Hf5Te4 [I4/m], Cl substituting for Te, 1 in 12 by optPBE-vdW => substitution energy 0.30 eV
Pb2 Se2 Sr1 Te1 [Imm2] by DFT-PBEsol => mean distance from Se to its 6 nearest neighbours 3.102 Å
Ba1 Nb4 O6 [P4/mmm], Pb_{Nb} (5-fold site), 6.25% Pb by DFT (r2SCAN) => density of states within about 0.4 eV of the Fermi level 0.218 states/eV per atom
D022 VAl3 [I4/mmm], Zr substituting for Al (site 2 of 2), 16.7% Zr by DFT-PBEsol => density of states within about 0.4 eV of the Fermi level 0.650 states/eV per atom
Al1 Fe2 Mo1 [Fm-3m], (110) facet, 10.2 Å film by PBEsol+SOC (remark: not the ground state) => net magnetic moment 0.10 μB/atom
Nb8Pd [Fmmm], (001) surface, 6.9 Å film by r2SCAN+SOC => computed band gap 0.00 eV
hexagonal Cu₃Sn [No. 194], Sn-site Re, sublattice concentration 1/6 by DFT (r2SCAN) => density of states within about 0.4 eV of the Fermi level 0.374 states/eV per atom
As1 Hg1 Sb1 [P3m1], Ga_{Sb}, 1 in 9 by optB86b-vdW (remark: doubtful: it includes the strain energy of another functional's geometry) => substitution energy -0.14 eV
Hf2 S4 Se2 Zr1 [Cm] by PET-OMat-S+D3(BJ) (machine-learned potential) => bulk modulus 38 GPa
ScMnPd6 [P4/mmm] by DFT-PBEsol => density of states within about 0.4 eV of the Fermi level 0.815 states/eV per atom, spin polarisation near the Fermi level 4.99 %, largest spin moment on one atom 3.852 μB
Mg4 Pt2 Y1 [P42/mnm], neutral V_{Pt}, 28-atom cell by mBEEF => density of states within about 0.4 eV of the Fermi level 0.531 states/eV per atom
BaAg2Zn2 [I4/mmm], Hg substituting for Zn, 1 in 10 by PET-OMAD-S (machine-learned potential) => substitution energy -0.38 eV